First-principles data

We ran vdW-DF3-opt1 on an isolated sheet of Ca2PbI6 [#162] (2 layers) and found that its electron affinity (EA) is 3.22 eV.
When a sheet of BaBi2O4 [R-3m] (2 layers) is calculated with rVV10, the electron affinity (EA) is 2.43 eV.
When a sheet of Sn2TeS6 [P-31m] (1 layer) is calculated with HSE06+D3, the electron affinity (EA) is 4.71 eV.
We ran HSE03 on the (11-20) surface of BaSrTe2 [R-3m] (9.6 Å film) and found that its electron affinity (EA) is 2.30 eV.
We ran DFT (PBEsol) on the (001) surface of Sc5Ga2N7 [C2/m] (13.7 Å film) and found that its electron affinity (EA) is 2.67 eV.
When an isolated sheet of PtS2 [#61] (3 layers) is calculated with vdW-DF-cx, the electron affinity (EA) is 4.08 eV.
We ran r2SCAN+rVV10 on an isolated sheet of Ge8S3Se3Te2 [#8] (1 layer) (remark: doubtful) and found that its electron affinity (EA) is 3.55 eV.
We ran DFT (PBEsol) on the (0001) surface plane of CsNa2Bi [#164] (11.4 Å film) and found that its electron affinity (EA) is 1.52 eV.
We ran DFT (PBEsol) on the (010) surface of Y2BiSbO8 [Cmmm] (3.6 Å film) and found that its electron affinity (EA) is 5.35 eV.
We ran r2SCAN+D3(BJ) on an isolated sheet of W3MoS4Te4 and found that its electron affinity (EA) is 3.85 eV.
When the (100) surface plane of Cu2CdSiS4 [#121] (10.8 Å film) is calculated with HSE06 hybrid DFT, the electron affinity (EA) is 4.73 eV.
We ran HSE06 hybrid DFT on the (010) surface of Pb5SSe3Te [Cm] (4.3 Å film) and found that its electron affinity (EA) is 3.02 eV.
When the (010) surface plane of YAlN2 [#33] (10.5 Å film) is calculated with mBEEF, the electron affinity (EA) is 1.76 eV.
When the (110) surface plane of TiPtO4 [#109] (13.8 Å film) is calculated with r2SCAN+D3(BJ), the electron affinity (EA) is 6.45 eV.
When the (110) surface of La2AgP2O [C2/m] (12.1 Å film) is calculated with DFT (PBEsol), the electron affinity (EA) is 2.48 eV.
When the (001) surface plane of NaGaAs [#12] (7.1 Å film) is calculated with LAK, the electron affinity (EA) is 2.29 eV.